DD-r²SCAN predicts that a complex of a substitutional F impurity at the O site and a H interstitial in ZnO (total magnetic moment 1 μB for q = +1 and 0 μB for q = 0) (remark: one charge is never the lowest (negative U); the pair isn't bound at some charges) has a (+1/0) defect level above the top of the valence band of 1.57 eV and a (+1/0) defect level below the bottom of the conduction band of 1.78 eV.

G0W0 from r²SCAN + r²SCAN relaxation energies gives Ag on Ga's site in luzonite Ga3AlAs4 [P-43m] (an ordered alloy) (remark: less sure for a partly filled d or f shell; not converged with the cell's size; not checked against measurements) a (-1/-2) defect level above the top of the valence band of 0.83 eV.

HSE gives a N interstitial in rhombohedral LaAlO3 (remark: a lower state may be missing; r2SCAN misplaces the host's 4f levels; the host's gap may be too narrow; this method missed its lab check) a (+3/+2) defect level above the top of the valence band of 1.22 eV, a (+3/+2) defect level below the bottom of the conduction band of 4.26 eV, a (+2/0) defect level above the top of the valence band of 1.83 eV, a (+2/0) defect level below the bottom of the conduction band of 3.65 eV, a (0/-1) defect level above the top of the valence band of 2.67 eV and a (0/-1) defect level below the bottom of the conduction band of 2.81 eV.

DD-r²SCAN predicts that a complex of a Si vacancy defect and a F interstitial in 4H-SiC [P63mc, no. 186] (h configuration on the Si sublattice, M(q = 0) = 1 μ_B, M(q = -1) = 2 μ_B) (remark: the spin is unsure; may be a broken-symmetry spin state) has a (0/-1) defect level above the top of the valence band of 2.08 eV and a (0/-1) defect level below the bottom of the conduction band of 1.42 eV.

HSE gives a Ta interstitial in GaAs (ground-state configuration in each charge state) (remark: one charge would lose its carrier to a band) a (+1/0) defect level above the top of the valence band of 1.29 eV, a dε(+1/0)/dP, referenced to the VBM of -11 meV/GPa and a pressure coefficient of the depth of the (+1/0) charge transition level below the conduction band edge of 128 meV/GPa.

HSE predicts that In on P's site in zinc-blende InP [F-43m] (net spin 1 μB at charge -1 and 0 μB at charge -2) has a (-1/-2) defect level above the top of the valence band of 1.29 eV and a (-1/-2) defect level below the bottom of the conduction band of 0.06 eV.

HSE gives a substitutional Be impurity at the As site in As2Se3 [C2/m, no. 12] (4i Wyckoff site, 6 Se neighbours, mean distance 2.68 Å) (remark: this method missed its lab check) a (+1/-1) defect level above the top of the valence band of 0.21 eV and a (+1/-1) defect level below the bottom of the conduction band of 0.81 eV.

HSE predicts that a tellurium divacancy in ZnTe (ground-state configuration in each charge state) (remark: the pair may not be bound; not checked against measurements) has a (+4/+2) defect level above the top of the valence band of 0.27 eV, a dε(+4/+2)/dP, referenced to the VBM of -152 meV/GPa and a pressure coefficient of the depth of the (+4/+2) charge transition level below the conduction band edge of 261 meV/GPa.

DD-r²SCAN predicts that a complex of a substitutional Mg impurity at the Hf site and a substitutional Y impurity at the Hf site in monoclinic HfO2 [P21/c, no. 14] (ground-state configuration in each charge state) (remark: the pair may not be bound; its two charges lie on unlike sites or axes; not checked against measurements) has a (-1/-3) defect level above the top of the valence band of 1.99 eV, a dε(-1/-3)/dP, referenced to the VBM of 11 meV/GPa and a pressure coefficient of the depth of the (-1/-3) charge transition level below the conduction band edge of -4 meV/GPa.

HISS predicts that La on Al's site next to a vacancy of O in α-Al2O3 [R-3c] (net spin 1 μB at charge +1 and 0 μB at charge 0) (remark: this method missed its lab check) has a (+1/0) defect level above the top of the valence band of 5.43 eV and a (+1/0) defect level below the bottom of the conduction band of 4.01 eV.

r²SCAN+rVV10 on r²SCAN geometries gives a-SiOC with 9% C and no H, with a single Ni interstitial (energetically preferred site of each cell, arithmetic mean over cells) (remark: not checked against measurements; the glass is a bond-switching model) a (+2/+1) defect level above the top of the valence band of 0.99 eV, a (+1/0) defect level above the top of the valence band of 2.32 eV and a (0/-1) defect level above the top of the valence band of 3.61 eV.

r²SCAN with HSE06 band edges predicts that interstitial B in zinc-blende GaP [F-43m] (remark: a lower state may be missing; a charge may not be stable) has a (+1/0) defect level above the top of the valence band of 1.47 eV, a (+1/0) defect level below the bottom of the conduction band of 0.79 eV, a (0/-1) defect level above the top of the valence band of 1.47 eV and a (0/-1) defect level below the bottom of the conduction band of 0.79 eV.

HSE gives a complex of a substitutional B impurity at the Si site and a Cu interstitial in low quartz (SiO2) (total magnetic moment 1 μB for q = +1 and 0 μB for q = 0) a (+1/0) defect level above the top of the valence band of 2.74 eV and a (+1/0) defect level below the bottom of the conduction band of 5.08 eV.

DD-r²SCAN gives a substitutional Cu impurity at the Si site in sinoite (Si2N2O) (total magnetic moment 3 μB for q = 0 and 2 μB for q = -1) a (0/-1) defect level above the top of the valence band of 2.06 eV and a (0/-1) defect level below the bottom of the conduction band of 5.98 eV.

r²SCAN predicts that a substitutional N impurity at the O site in rutile SnO2 [P42/mnm, no. 136] (total magnetic moment 2 μB for q = +3 and 1 μB for q = +2) (remark: it has rearranged away from the named sites; one charge is never the lowest (negative U); one charge would lose its carrier to a band; this method missed its lab check) has a (+3/+2) defect level above the top of the valence band of -0.13 eV and a (+3/+2) defect level below the bottom of the conduction band of 1.90 eV.

DD-r²SCAN gives an As vacancy defect in AlAs (total magnetic moment 0 μB for q = +1 and 1 μB for q = 0) (remark: one charge is never the lowest (negative U)) a (+1/0) defect level above the top of the valence band of 1.48 eV and a (+1/0) defect level below the bottom of the conduction band of 0.87 eV.

r²SCAN gives a complex of a substitutional Mn impurity at the Ga site and a substitutional O impurity at the N site in GaN (ground-state configuration in each charge state) (remark: not checked against measurements) a (+1/0) defect level above the top of the valence band of 0.90 eV, a dε(+1/0)/dP, referenced to the VBM of 10 meV/GPa and a pressure coefficient of the depth of the (+1/0) charge transition level below the conduction band edge of 25 meV/GPa.

DD-RSH-CAM predicts that a substitutional Er impurity at the Pb site in Pb2ZrTiO6 [R3m, no. 160] (lattice site of multiplicity 3 and Wyckoff letter a, bonded to 9 O, bond lengths averaging 2.77 Å) (remark: this method missed its lab check; 4f levels left out) has a (+1/0) defect level above the top of the valence band of 3.18 eV and a (+1/0) defect level below the bottom of the conduction band of 1.24 eV.

HSE predicts that Ge on Si's site next to P on Si's site in beta-Si3N4 [P63/m] (net spin 1 μB at charge -2 and 0 μB at charge -3) (remark: it has rearranged away from the named sites; one charge is never the lowest (negative U); the pair isn't bound at some charges) has a (-2/-3) defect level above the top of the valence band of 4.65 eV and a (-2/-3) defect level below the bottom of the conduction band of 1.12 eV.

HSE gives a substitutional P impurity at the Se site in ZnSe (ground-state configuration in each charge state) (remark: not checked against measurements) a (0/-1) defect level above the top of the valence band of 0.36 eV, a dε(0/-1)/dP, referenced to the VBM of -9 meV/GPa and a pressure coefficient of the depth of the (0/-1) charge transition level below the conduction band edge of 81 meV/GPa. In experiments on ZnSe (F-43m), the defect level above the valence band is 0.7 eV (for P, acceptor).

HSE gives a substitutional Mo impurity at the Ga site in monoclinic Ga2O3 (Ga site surrounded by 4 O atoms averaging 1.84 Å away, m_tot(q = +3) = 0 μB, m_tot(q = +2) = 1 μB, q = +2 not in its ground-state configuration) a (+3/+2) defect level above the top of the valence band of 1.74 eV and a (+3/+2) defect level below the bottom of the conduction band of 2.47 eV.

HSE predicts that a complex of a substitutional Hf impurity at the In site and a Ga vacancy defect in InGaZnO4 [P2/m, no. 10] (ordered cations, on the In site with 6 O neighbours (mean 2.19 Å), spin 0 μB at q = +2 and 1 μB at q = +1, metastable configuration at q = +2 and +1) (remark: the same atoms are lower as another defect; the spin is unsure; may be a broken-symmetry spin state) has a (+2/+1) defect level above the top of the valence band of 0.67 eV and a (+2/+1) defect level below the bottom of the conduction band of 2.35 eV.

HSE gives a substitutional Au impurity at the Nb site in B-Nb2O5 (remark: spin-orbit coupling matters here, and is left out; less sure for a partly filled d or f shell; the host's gap is unsure) a (+4/+3) defect level above the top of the valence band of 0.56 eV, a (+4/+3) defect level below the bottom of the conduction band of 3.52 eV, a (+3/+2) defect level above the top of the valence band of 1.18 eV, a (+3/+2) defect level below the bottom of the conduction band of 2.90 eV, a (+2/0) defect level above the top of the valence band of 1.26 eV and a (+2/0) defect level below the bottom of the conduction band of 2.82 eV.

DD-RSH-CAM predicts that a substitutional Pd impurity at the Hf site in HfZrO4 [P21, no. 4] (chemically ordered alloy) (remark: less sure for a partly filled d or f shell) has a (-2/-3) defect level above the top of the valence band of 4.60 eV, a (-2/-3) defect level below the bottom of the conduction band of 2.12 eV, a (-3/-4) defect level above the top of the valence band of 5.28 eV and a (-3/-4) defect level below the bottom of the conduction band of 1.44 eV.